First-principles data

Calculations on CHOH on ethylbenzene-modified Ru(10$\bar{1}$5) (1.8 ethylbenzene molecules nm⁻²) (1.69 nm² cell, PhEt: ethylbenzene) with rev-vdW-DF2 (remark: this method missed its lab check on clean surfaces) yield a ΔE$_{f}$ (vs. CH$_{4}$(g), H$_{2}$O(g), H$_{2}$(g)) of 0.89 eV.
Calculations on bulk InN (P63mc) in which sulfur occupies 6.25% of the nitrogen positions (impurity density 2.0×10²¹ cm⁻³) (neutral dopants on a regular lattice, r2SCAN cell of the dopant-free crystal, SOC off) with r2SCAN (remark: the same calculation in HSE06 missed its lab check) yield a rigid-band optical mass m*$_{opt}$ along c of the undoped crystal at matched electron density of 0.549 m_e and an in-plane (⊥ c) electron optical mass for the rigid-band host at equal carrier concentration of 0.590 m_e.
With rev-vdW-DF2, we obtain for interstitial hydrogen within the layer of free-standing single-layer 1T-PtS$_{2}$ (remark: the same atoms are lower as another defect; not checked against measurements) a binding energy of the free neutral atom to the sheet (positive if bound) of -0.28 eV.
Calculations on an O atom (bonded to 1 Ga and 2 Zn; 2.84 Å from the defect) at an O vacancy holding two H (charge 0; as two H on metals; the missing O was bonded to 2 Ga and 1 Zn; nearest metals Ga at 1.8 Å, Ga at 1.9 Å, Zn at 2.4 Å, Zn at 2.6 Å and Ga at 3.4 Å) in a-GaZnO (Ga:Zn = 1:1) with LAK on r2SCAN geometries (remark: such values missed their lab check; a learned potential made the glass; includes a lasting rearrangement of the glass; the sign means little, as η is near 1) yield a ¹⁷O quadrupolar coupling constant C_Q of -4.11 MHz.